DFT results

non-crystalline Al2O3 with an areal fluorine density of 7.2 atoms nm⁻², reaction F* + SiMe3(NMe2) → NMe2* + SiMe3F (SiMe3(NMe2) = (dimethylamino)trimethylsilane), 1.11 nm² cell by r2SCAN+rVV10 (remark: this method missed its lab check on barriers; one patch of a glass that a learned potential made; other bonds change too; the slab has a lower form) -> barrier height measured from the adsorbed state 1.89 eV, saddle-point energy relative to the isolated reactants -0.02 eV
wurtzite Al0.67Sc0.33N with 2.08% La on the cation sublattice, stress-free, one quasi-random Al31Sc16LaN48 cell, single domain by DFT (r2SCAN) (remark: not checked against measurements) -> C11 297 GPa, C12 143 GPa, C13 129 GPa, C33 212 GPa, C44 97 GPa
elementary step CHCHCHCHCH* → CHCHCHCH* + CH* on TiN(100) with mixed N/Ti termination by rev-vdW-DF2 (remark: this method missed its lab check) -> barrier height from the adsorbed reactant to the transition state 1.49 eV
Ta2C (No. 164), Cu diffusing by the vacancy mechanism, on Ta's site, paired with a vacancy of Ta by DFT (r2SCAN) (remark: not checked against measurements) -> solute–vacancy binding energy (positive = attractive) 0.90 eV
fluorinated wz-ZnO(10-10), 11.9 F nm⁻², ligand transfer F* + Sn(acac)2 → acac* + SnF(acac), which hands acac to a top Zn atom (originally bonded to 4 F and 1 O), 1.34 nm² cell by ωB97M-V//r2SCAN+rVV10 (remark: r2SCAN+rVV10 missed its lab check on barriers; a higher saddle may lie on the way; a lower path may exist; the barrier may be largely the molecule's release from another site; the saddle may be that of another motion; the surface is metastable, as it has a lower form) -> barrier height measured from the adsorbed state 0.52 eV, ΔETS (relative to the separated reactants) -1.10 eV, reverse barrier from the adsorbed products 1.31 eV
(101) surface of α-cristobalite SiO2 with 4.9 Q³ silanols/nm², band of the symmetric C-H stretch of CH3 bonded to N (2 modes per cell) at the reacting site after the step O-H* + Mo(NtBu)2(NMe2)2 → O-Mo(NtBu)2(NMe2)* + HNMe2, 1.6 nm² cell by r2SCAN+rVV10 (remark: such values missed their lab check in r2SCAN+rVV10; the product may have lower forms) -> mean harmonic wavenumber weighted by IR intensity 2962 cm-1, anharmonic vibrational frequency in the Morse approximation 2826 cm-1, harmonic vibrational frequency upon H-to-D isotopic substitution 2128 cm-1
amorphous InGaZnO4 of low density (4.75 g/cm³), O atom (bonded to 1 In and 2 Zn; 2.84 Å from the defect) at an O vacancy holding one H (charge +1; as H on metal; the missing O was bonded to 1 Ga and 2 Zn; nearest metals Ga at 1.8 Å, Zn at 2.1 Å, Zn at 2.8 Å, In at 3.1 Å and Ga at 3.7 Å) by DFT (r2SCAN) (remark: not checked against measurements; a learned potential made the glass; without the cell's charged background, about 0.2 eV higher per unit of positive charge; with the core hole its sign may differ) -> O 1s binding energy shift in the initial-state approximation, relative to the O mean in the pristine film -0.15 eV, initial-state oxygen 1s core-electron binding energy minus that of the same atom without the defect 0.39 eV
ZnTe, Sn incorporated on the Te sublattice by r2SCAN+rVV10 with HSE06 band edges (remark: spin-orbit coupling matters here, and is left out) -> transition level ε(+1/0) measured from the VBM 0.38 eV, donor ionization energy (+1/0) 1.94 eV, acceptor ionization energy (0/-1) 0.96 eV, transition level ε(0/-1) measured down from the CBM 1.37 eV, transition level ε(-1/-2) measured from the VBM 1.51 eV, transition level ε(-1/-2) measured down from the CBM 0.81 eV
aqueous conversion of [MoOF(OH)3]⁻ (distorted square pyramidal, doublet) to [MoOF(OH)3(H2O)]⁻ (octahedral, doublet), balanced by liquid water by LC-ωPBE-D3(BJ)/SMD//B3LYP-D4 with no outer waters (remark: not checked against measurements) -> Gibbs energy change under standard-state conditions at 25 °C 18.9 kJ mol⁻¹
dissociation of adsorbed CHCHCHCHC into adsorbed CHCCHCHC and an adsorbed H atom on Al-terminated γ-TiAl(110) by harmonic transition-state theory on RPBE//rev-vdW-DF2 (remark: the surface itself rearranges) -> log10 kf(200 °C) in s⁻¹ -3.1, log10 kf(300 °C) in s⁻¹ -0.3, log10 kf(400 °C) in s⁻¹ 1.6, 300 °C reverse rate constant per site at unit coverages, log10(k/s⁻¹) -0.9
the Σ67 (972)[-111] symmetric tilt grain boundary in fcc Al by PBEsol + Landauer transport (remark: the same calculation in r2SCAN missed its lab check) -> specific resistance 0.329 fΩ m², ⟨R⟩, average electron reflection probability 32.5 %, G/A (Landauer) 0.9869 ×10¹⁵ S/m²
bare Mo(110), reaction Mo(CO)6 → Mo(CO)5* + CO* at a full inhibitor layer of pivalic acid (bound by tBuCOOH → C5H9O* + O* + ½ H2; 2.6 per nm²), 1.54 nm² cell by optB88-vdW//r2SCAN+rVV10 (remark: not checked against measurements) -> saddle-point energy relative to the isolated reactants 2.21 eV, barrier height measured from the adsorbed state 2.75 eV, inhibitor-induced shift in transition-state energy (inhibited minus uninhibited surface, each at its best site) 6.53 eV, reaction energy from the separated reactants to the adsorbed products -0.15 eV
the reaction TaBr4* → TaBr3* + Br* on Si-terminated TaSi2(10-12) by rev-vdW-DF2 -> length of the breaking Ta-Br bond in the transition state 3.44 Å, imaginary frequency of the transition state (magnitude, rigid slab) 9 cm-1, net charge on the adsorbate at the saddle point (Bader partitioning) -1.02 e, ΔE_ZPE‡ for the forward reaction 0.00 eV
gaseous SiH3(NC4H8), name: (pyrrolidino)silane by ωB97X-D3(BJ) -> vibrational zero-point energy 3.965 eV
indium gallium oxide (amorphous, 1 In per 5 Ga), Ga atom (neighbours O at 1.83, 1.84 and 1.89 Å; nearest metal Ga at 2.82 Å; 3.1 Å from the defect) with the most spin in its sphere at an O vacancy holding one H (charge 0; as H on metal; the missing O was bonded to 3 Ga; nearest metals Ga at 1.8 Å, Ga at 2.0 Å, Ga at 2.7 Å, Ga at 3.1 Å and Ga at 3.4 Å) by HSE06 on r2SCAN geometries (remark: not checked against measurements; a learned potential made the glass; this method's Ga and In couplings were 30 to 70% too small in two measured radicals; the isotropic part lacks core polarization; this form is never the stable one in HSE06) -> isotropic hyperfine coupling a_iso of gallium-69 2864 MHz, ⁶⁹Ga principal HFCC (smallest in magnitude) 2787 MHz, principal value of A(⁶⁹Ga) with the second-largest magnitude 2791 MHz, ⁶⁹Ga hyperfine coupling Azz (largest-magnitude principal value) 3014 MHz
slab model of the monoclinic HfO2 (100) surface (P21/c, free-standing, 6 cation layers), with 2 × (O replaced by 2 F) on each face per 27 Å² cell by r2SCAN+rVV10 (remark: not checked against measurements; the k-mesh can miss a band edge) -> E_vac − E_VBM averaged over both surfaces 7.23 eV, average electron affinity (EA) of the top and bottom surfaces 2.76 eV, theoretical bandgap energy (counting any surface states) 4.47 eV
β-Si3N4(0001) terminated with 6.0 NH2/nm² and 6.0 NH/nm², etch step (*N)2SiF2 + F2(g) → (*N)SiF3 + *NF (F2 breaking the Si-N back bond; once the site has reacted with 1 HF; the site also has a dative bond to *NH2), 1.50 nm² cell by r2SCAN+rVV10 -> d(Si–F) of the new bond in the product 1.66 Å, d(N–F) of the new bond in the product 1.50 Å
an NbOI2-type monolayer of NbOCl2, at +1% biaxial strain, uniform polarization reversal at fixed lattice, at the transition state by r2SCAN+rVV10 (remark: not checked against measurements) -> d_min(Nb–O) for Nb with CN = 6 1.80 Å, max d(Nb-O) for CN(Nb) = 6 2.10 Å, d_min(Nb–Cl) for Nb with CN = 6 2.44 Å, max d(Nb-Cl) for CN(Nb) = 6 2.53 Å
MeNH2 adsorbed on Ru(0001), with a quarter layer of O in hcp hollows (2×2), coverage 0.99 per nm², intact by r2SCAN+rVV10 in VASP (remark: not checked against measurements) -> adsorption energy, negative when adsorption is favourable -1.78 eV
gaseous AsHCl2, name: dichloroarsine by PBE0-D3(BJ)//ωB97X-D3(BJ) (remark: not checked against measurements) -> IP_ad 9.92 eV, adiabatic electron affinity EA_ad 1.75 eV, vertical detachment energy (VDE) of the anion 3.75 eV
gaseous TeBr, name: tellurium monobromide by binary-encounter-Bethe (BEB) theory on Hartree-Fock orbitals with an ωB97M-V threshold (remark: not checked against measurements) -> total electron impact ionisation cross-section at 10 eV 0.343 Å², total electron impact ionisation cross-section at 12 eV 1.09 Å², total electron impact ionisation cross-section at 15 eV 2.85 Å², total electron impact ionisation cross-section at 20 eV 5.22 Å², total electron impact ionisation cross-section at 30 eV 7.82 Å², total electron impact ionisation cross-section at 50 eV 9.24 Å²
gaseous Hf(GeH3)Cl3, name: trichloro(germyl)hafnium by binary-encounter-Bethe (BEB) theory on Hartree-Fock orbitals with an ωB97M-V threshold (remark: not checked against measurements; Hartree-Fock's electronic state may differ from DFT's) -> total electron impact ionisation cross-section at 10 eV 0.0525 Å², total electron impact ionisation cross-section at 12 eV 0.449 Å², total electron impact ionisation cross-section at 15 eV 2.16 Å², total electron impact ionisation cross-section at 20 eV 6.64 Å², total electron impact ionisation cross-section at 30 eV 12.3 Å², total electron impact ionisation cross-section at 50 eV 16.3 Å²
GaF3(01-12) at its fivefold site, top Ga atom (originally bonded to 5 F) carrying 2 NMe2 (the surface has 2 F fewer), 2.01 nm² cell by r2SCAN+rVV10 (remark: a state may be metastable) -> q_Bader(Ga) 1.90 e, total Bader charge on the ligands -0.72 e, outward shift of the Ga atom 2.45 Å, smallest bond length linking the gallium atom to the surface 1.88 Å, number of surface bonds retained by the Ga atom 1
4H-SiC (P63mc), P on Si's site next to a vacancy of C, 4H polytype, charge 0, spin 1/2, on the quasi-cubic site of C and the quasi-cubic site of Si, about Cs symmetry by PBEsol on HSE06 geometries -> spin population summed over all C atoms 0.31 electrons, spin population summed over all P atoms 0.03 electrons, spin population summed over all Si atoms 0.66 electrons
the transition state of the gas-phase protolysis Rh(CH2CHCH2)3 + H2O2 → Rh(CH2CHCH2)2(OOH) + CH3CHCH2, singlet path by ωB97X-D3(BJ) -> absolute value of the imaginary frequency 1266 cm-1, net charge of the first reactant fragment from Hirshfeld population analysis 0.10 e
TaN (No. 187), He interstitial, most stable site, He next to 3 N and 6 Ta, He taken from He gas by DFT (r2SCAN) (remark: not checked against measurements) -> E_sol (no ZPE) 5.15 eV, ZPE-corrected solution energy 5.31 eV
t-ZrO2 (112) slab in vacuum (P42/nmc, 6 cation layers), indexed on a 3.6 × 3.6 × 5.2 Å cell, bare, held to its symmetry by LDA on r2SCAN+rVV10 geometries (remark: not checked against measurements) -> polymorph energy of the bulk from which the slab was cut, measured from the monoclinic (P21/c) bulk 54.7 meV per cation
ordered Hf0.5Zr0.5O2 (No. 4), Ga incorporated on the Zr sublattice, an ordered alloy by DFT (r2SCAN) -> Ga–O nearest-neighbour bond length for charge +1 1.88 Å, off-center distance of the Ga dopant, charge state +1 0.38 Å
anatase-type TiO2 containing 1 oxygen vacancy and 2 Ti-site Lu for every 8 formula units, lowest arrangement found, stress-free, space group P1, the ideal anatase cell's axes a ≤ b, single domain at 0 K and fixed strain by DFT (LDA) (remark: the same calculation in r2SCAN+rVV10 missed its lab check; the anatase cell is probably only metastable; the anatase cell is partly reconstructed) -> lowest principal value of the static dielectric constant κ 14.1, median eigenvalue of the static permittivity tensor εs 20.6, largest principal component of the total (electronic + ionic) static dielectric tensor 21.3
aqueous conversion of [Pb(C2H3N3)(H2O)5]²⁺ (distorted pentagonal pyramidal, singlet, ligand bound by 1 ring N, protonated at ring N) to [Pb(C2H3N3)(H2O)3]²⁺ (seesaw, singlet, ligand bound by 1 ring N, protonated at ring N), balanced by liquid water; ligand, in any protonation state: 1,2,4-triazole by PBE0-D3(BJ)/SMD//B3LYP-D4 with no outer waters (remark: not checked against measurements) -> Gibbs energy change under standard-state conditions at 25 °C -10.6 kJ mol⁻¹
loss of OH from MnO(OH) to give MnO in the gas phase by PBE0-D3(BJ)//ωB97X-D3(BJ) (remark: not checked against measurements) -> bond cleavage energy at 0 K 3.55 eV
H2 adsorbed on Si(100)-(2×1) with one OH and one H per dimer, all OH on the same side of the row, coverage 0.85 per nm², intact by HSE06-D3//r2SCAN+rVV10 (remark: not checked against measurements) -> adsorption energy, negative when adsorption is favourable -0.09 eV